Computed values

At the DFT-r2SCAN level, EuPdGe₃ in I4mm (cell parameters taken from EuNiGe₃) (remark: without LO-TO splitting) shows an ω_max(Γ) of 269 1/cm.
At the PET-OMat-S+D3(BJ) (machine-learned potential) level, As₃PTe₆ in Pm (remark: without LO-TO splitting) shows an ω_max(Γ) of 259 1/cm.
According to PET-OMat-S (machine-learned potential), Cu₈Ga in I4/mmm (cell parameters taken from Pd₈Ga) (remark: without LO-TO splitting) has an ω_max(Γ) of 120 1/cm.
At the DFT-PBEsol level, B2CSe in I-42d (remark: without LO-TO splitting) shows an ω_max(Γ) of 980 1/cm.
According to DFT-PBEsol, ordered RuTa₀.₅Nb₀.₅N₂ in P3m1 (remark: without LO-TO splitting) has an ω_max(Γ) of 717 1/cm.
According to DFT-r2SCAN, Pd6Te3Se in R3 (remark: without LO-TO splitting) has an ω_max(Γ) of 201 1/cm.
At the DFT-r2SCAN level, SrSnV2O8 in P-3m1 (-4.5% biaxial strain in the (11-20) plane) (remark: without LO-TO splitting) shows an ω_max(Γ) of 1001 1/cm.
According to MACE-MPA-0 (machine-learned potential), LaZn₂Al₂ in P4/mmm (remark: without LO-TO splitting) has an ω_max(Γ) of 244 1/cm.